Computed values

tetragonal Mg3O5Zn2 (I4/mmm), V_Zn× defect, pure-element reservoirs, 50-atom supercell
functional: rVV10
remark: doubtful: it includes the strain energy of another functional's geometry
formation energy: 3.77 eV